First-principles data

When tetragonal Sc₂Zr₂FeRuCo₂ in No. 107 is calculated with DFT (PBEsol), the electronic DOS in a window of about ±0.2 eV centered on the Fermi energy is 0.417 states/eV per atom.

We ran hybrid DFT (HSE06) on ReAlB4 in P6/mmm and found that its electronic DOS in a window of about ±0.2 eV centered on the Fermi energy is 0.237 states/eV per atom, its G_H is 119.3 GPa, its polycrystalline Young's modulus (Hill) is 311.7 GPa, its single-crystal elastic constant C11 is 610.2 GPa, its single-crystal elastic constant C12 is 207.9 GPa and its single-crystal elastic constant C13 is 68.92 GPa.

We ran HSE12 on rhombohedral Ti₂V₃Cu in No. 166 and found that its electronic DOS in a window of about ±0.2 eV centered on the Fermi energy is 0.745 states/eV per atom.

When NbWSi2C4 in P3m1 is calculated with hybrid DFT (HSE06), the electronic DOS in a window of about ±0.2 eV centered on the Fermi energy is 0.245 states/eV per atom.

We ran hybrid DFT (HSE06) on AgLaZnIn2 in I4mm and found that its electronic DOS in a window of about ±0.2 eV centered on the Fermi energy is 0.427 states/eV per atom.

We ran DFT (PBEsol) on tetragonal CaPt₃P in No. 107 and found that its electronic DOS in a window of about ±0.2 eV centered on the Fermi energy is 0.560 states/eV per atom, its G_H is 59.38 GPa, its polycrystalline Young's modulus (Hill) is 159.1 GPa, its single-crystal elastic constant C11 is 213.4 GPa, its single-crystal elastic constant C12 is 131.8 GPa and its single-crystal elastic constant C13 is 131.8 GPa.

We ran BLYP on tetragonal YRuIrGa₂ in No. 119 and found that its electronic DOS in a window of about ±0.2 eV centered on the Fermi energy is 0.368 states/eV per atom.

When tetragonal ScPdIn₅ in No. 123 is calculated with BEEF-vdW, the electronic DOS in a window of about ±0.2 eV centered on the Fermi energy is 0.421 states/eV per atom.

When trigonal Ge₅C in No. 156 is calculated with DFT (PBEsol), the electronic DOS in a window of about ±0.2 eV centered on the Fermi energy is 0.099 states/eV per atom.

We ran DFT (r2SCAN) on orthorhombic SnSbSe in No. 31 and found that its electronic DOS in a window of about ±0.2 eV centered on the Fermi energy is 0.390 states/eV per atom, its directionally averaged bare plasma frequency is 3.371 eV and its directionally averaged resistivity–mean free path product is 26.53 10⁻¹⁶ Ω m².

We ran hybrid DFT (HSE06) on tetragonal TiTaZn₄ in No. 123 (lattice parameters set to TiVZn₄ values) and found that its electronic DOS in a window of about ±0.2 eV centered on the Fermi energy is 0.332 states/eV per atom.

We ran DFT (r2SCAN) on trigonal TiTa₂SiC₄ in No. 156 and found that its electronic DOS in a window of about ±0.2 eV centered on the Fermi energy is 0.246 states/eV per atom.

We ran hybrid DFT (HSE06) on tetragonal Nb₂Pt in No. 140 (lattice parameters set to Nb₂Co values) and found that its electronic DOS in a window of about ±0.2 eV centered on the Fermi energy is 0.716 states/eV per atom.

We ran hybrid DFT (HSE06) on tetragonal SrHg₃Ga in No. 107 (under uniaxial strain of +1.5% in the [100] direction) and found that its electronic DOS in a window of about ±0.2 eV centered on the Fermi energy is 0.384 states/eV per atom, its strain-induced change in total energy is 1.236 meV per atom and its axial stress under uniaxial loading (tensile positive) is 0.826 GPa.

When LaHfNi in P4/nmm is calculated with DFT (LDA), the electronic DOS in a window of about ±0.2 eV centered on the Fermi energy is 0.899 states/eV per atom.

We ran DFT (LDA) on Ni2Al in Cmc21 (at 2.5 GPa) and found that its electronic DOS in a window of about ±0.2 eV centered on the Fermi energy is 0.705 states/eV per atom.